DFT results

4H-SiC in P63mc, interstitial W, 4H polytype, charge +3, spin 1/2, about Cs symmetry, nucleus: W with 6 C at 1.98 to 2.48 Å and 5 Si at 2.25 to 2.50 Å, part of the defect and with the most spin by HSE06 (remark: transition-metal guests' couplings missed their lab check; much of the isotropic part may be the PAW potential's error; the PAW potential made test molecules' isotropic parts too large; the orbital term is left out, and may be large; the isotropic part lacks core polarization; in a test radical the isotropic part was over 25% off the all-electron value) -> A_iso(¹⁸³W) -79.6 MHz
Si (silicon), tungsten substitutional, charge 0, spin 1, about Td symmetry, nucleus: W with 4 Si at 2.44 to 2.45 Å, part of the defect and with the most spin by PBEsol on HSE06 geometries (remark: transition-metal guests' couplings missed their lab check; much of the isotropic part may be the PAW potential's error; the PAW potential made test molecules' isotropic parts too large; the orbital term is left out, and may be large; the isotropic part lacks core polarization) -> A_iso(¹⁸³W) -15.4 MHz
monoclinic hafnium dioxide, tungsten on the hafnium site, charge 0, spin 1, about C1 symmetry, nucleus: W with 7 O at 2.02 to 2.19 Å, part of the defect and with the most spin by DD-PBE0 on HSE06 geometries (remark: transition-metal guests' couplings missed their lab check; much of the isotropic part may be the PAW potential's error; the PAW potential made test molecules' isotropic parts too large; the orbital term is left out, and may be large; the isotropic part lacks core polarization) -> A_iso(¹⁸³W) -197 MHz
InGaZnO4 (IGZO) in P2/m, monoclinic, vacancy-tungsten pair (v_Zn–W_In), Ga and Zn ordered in rows, charge +2, spin 1/2, on the In site with 6 O at a mean 2.19 Å, about C1 symmetry, nucleus: W with 7 O at 1.80 to 2.38 Å, part of the defect, 4.26 Å from the atom with the most spin by DD-PBE0 on HSE06 geometries (remark: transition-metal guests' couplings missed their lab check; not fully relaxed; the PAW potential made test molecules' isotropic parts too large; the isotropic part lacks core polarization) -> A_iso(¹⁸³W) -0.08 MHz